Task: estimate the r2SCAN + T-matrix and Boltzmann transport result for lanthanum replacing carbon (La_C) in 4H-carborundum (4H, h-site C, charge +2, 1 unpaired electron, La off-site, no free-carrier scattering, 1×10²⁰ cm⁻³, direction-averaged) (remark: this method missed its lab check on dopants that give free carriers; the defect's scattering is probably a little low; leaves out scattering by the defect's spin or reorientation).
Answer: reduction of the lattice thermal conductivity at 300 K 73 % and added thermal resistivity at 300 K 6.4 m K/kW

Task: estimate the PBE0-D3(BJ)//ωB97X-D3(BJ) result for the gas-phase ion-pair formation e⁻ + Co(CO)2(NO)(NMe3) → Co(CO)2(NMe3)⁺ + NO⁻ + e⁻ (remark: not checked against measurements).
Answer: thermochemical threshold energy at 0 K 7.52 eV

Q: What does r2SCAN with half a core hole give for an O atom (neighbours Zn at 2.07 Å (which has 4 O), In at 2.12 Å (4 O), In at 2.17 Å (6 O), In at 2.24 Å (6 O)) in indium zinc oxide (amorphous, 2 In per 1 Zn) (no defects, quench #1, broadening = 1 eV, energy calibrated to expt. ZnO peak) (remark: such values missed their lab check; a learned potential made the glass)?
A: The onset of the O K-edge absorption (where the cross-section reaches 0.25 Mb) is 531.56 eV, the centroid of the O K-edge absorption (over 528 to 548 eV) is 538.43 eV, the peak energy of the O K-edge absorption (1st of 3 peaks) is 535.6 eV, the peak energy of the O K-edge absorption (2nd of 3 peaks) is 537.8 eV and the peak energy of the O K-edge absorption (3rd of 3 peaks) is 543.9 eV.

Q: What does HSE give for sulfur replacing oxygen (S_O) in ordered Hf₀.₅Zr₀.₅O₂ in Pc (polar orthorhombic phase, Hf and Zr in alternate (001) planes, charge -1, spin 1/2, on the O site with 1 Hf and 2 Zr at a mean 2.11 Å, about C1 symmetry, nucleus: Zr with 7 O at 2.09 to 2.22 Å, 3.19 Å from the atom with the most spin) (remark: not checked against measurements)?
A: The quadrupole coupling eQVzz/h of ⁹¹Zr is 11.7 MHz and the field-gradient asymmetry η is 0.63.

Q: What does HSE give for carbon replacing aluminum (C_Al) in aluminium nitride (total magnetization (μB): 1 for q = 0, 0 for q = -1) (remark: such values missed their lab check)?
A: The relaxation energy (charge 0, from the geometry of charge -1) is 1.67 eV, the Huang Rhys factor (charge 0, from the geometry of charge -1) is 33, the effective phonon energy (charge 0, along the 0/-1 configuration coordinate) is 48 meV, the relaxation energy (charge -1, from the geometry of charge 0) is 1.53 eV, the Huang Rhys factor (charge -1, from the geometry of charge 0) is 19 and the effective phonon energy (charge -1, along the 0/-1 configuration coordinate) is 77 meV.

Task: estimate the harmonic transition-state theory on optB88-vdW//rev-vdW-DF2 result for the reaction MoF5* → MoF4* + F* on Mo(110) precovered with 14.3 Al per nm² (1.12 nm² cell) (remark: the same calculation in rev-vdW-DF2 missed its lab check on clean surfaces' barriers; may be too fast, as any rise to the separated fragments isn't counted).
Answer: log10 of the reaction probability per collision from the gas (300 °C) 0.0

Task: estimate the r2SCAN on HSE06 geometries result for hafnium replacing lanthanum adjacent to a native oxygen interstitial (Hf_La–Oᵢ) in A-type lanthanum sesquioxide (charge +2, spin 1/2, about C1 symmetry, nucleus: O with 1 Hf at 2.05 Å and 3 La at 2.43 to 3.03 Å, 2.43 Å from the atom with the most spin).
Answer: quadrupole coupling eQVzz/h of ¹⁷O -4.94 MHz and net spin on the atom (in its Voronoi cell) 0.279 electrons

Q: What does LAK on r2SCAN geometries give for an O atom (bonded to 3 Ga at 1.84 to 1.98 Å) in amorphous mixed oxide of indium, gallium and zinc in the atomic proportions 1:4:1 (no defects, quench #6) (remark: such values missed their lab check; a learned potential made the glass; the sign means little, as η is near 1)?
A: The quadrupole coupling C_Q of ¹⁷O is -3.61 MHz.

Q: What does r2SCAN with HSE06 band edges give for rhodium replacing indium (Rh_In) in ordered In₀.₂₅Al₀.₇₅P in P4̄3m (alloy with an ordered atomic arrangement) (remark: a charge may not be stable)?
A: The lowest stable charge is -2 e.

Task: estimate the HSE result for a Si dangling bond (backed by two N and one O) with added NH2 near the interface of Si4O5N2 on Si(001) (4.1 Å into the amorphous Si4O5N2 from interface 1) (remark: one site in one model; shallow levels aren't counted; a lower structure may be missing; the passivant also bonds to other atoms).
Answer: stable charge across the gap of Si 0.00 e

Q: What does r2SCAN+rVV10 give for SiH₂Cl₂ adsorbate on β-phase Si₃N₄(0001) with 6.0 Si-H and 6.0 NH nm⁻² (non-dissociative adsorption, θ = 0.67 nm⁻²) (remark: not checked against measurements)?
A: The adsorption energy (negative if bound) is -0.41 eV.

Q: What does optB86b-vdW on r2SCAN geometries give for tungsten diffusion by exchange with a vacancy in niobium trialuminide in I4/mmm (initial configuration W on Al site plus V(Al), ground-state pair has W shifted to the Nb site) (remark: not checked against measurements; the host rearranges differently round the pair and the lone vacancy)?
A: The solute-vacancy binding energy (positive if they attract) is 0.68 eV.

Q: What does optB86b-vdW on r2SCAN geometries give for Mg migration by the vacancy mechanism in IrO2 in P42/mnm (on Ir's site, paired with a vacancy of Ir) (remark: not checked against measurements; a structure wasn't relaxed in its final electronic state)?
A: The solute-vacancy binding energy (positive if they attract) is 0.01 eV.

Task: estimate the HSE result for calcium replacing hafnium adjacent to a copper interstitial (Ca_Hf–Cuᵢ) in m-hafnium(IV) oxide (charge +2, spin 1/2, about C1 symmetry, nucleus: Hf with 7 O at 2.07 to 2.18 Å, 2.07 Å from the atom with the most spin) (remark: the isotropic part lacks core polarization).
Answer: principal ¹⁷⁷Hf hyperfine value (smallest in size) -20.1 MHz, principal ¹⁷⁷Hf hyperfine value (middle in size) -22.3 MHz and principal ¹⁷⁷Hf hyperfine value (largest in size) -23.3 MHz

Task: estimate the rev-vdW-DF2//r2SCAN+rVV10 result for the reaction O(surface) + Br2(g) → 2 Br(surface) + 1/2 O2(g) on initially bare α-Al2O3(0001), after replacing 2.9 O per nm² by 2 Br each (1.37 nm² cell) (remark: not checked against measurements; a rebuilt layer, which a real surface needn't reach).
Answer: mean reaction energy (from zero up to this coverage) -0.04 eV

Q: What does r2SCAN ΔSCF give for aluminum replacing germanium adjacent to an oxygen vacancy defect (Al_Ge–Vac_O) in α-quartz germanium(IV) oxide in P3₁21 (charge +1, atom: Al with 4 O at 1.70 to 1.97 Å, part of the defect) (remark: such values missed their lab check, which had only other elements)?
A: The core-level Al 2p binding-energy shift (relative to Al on Ge's site at charge -1) is 1.81 eV, the initial-state part of the Al 2p shift (relative to Al on Ge's site at charge -1) is 1.79 eV and the final-state (screening) part of the Al 2p shift (relative to Al on Ge's site at charge -1) is 0.02 eV.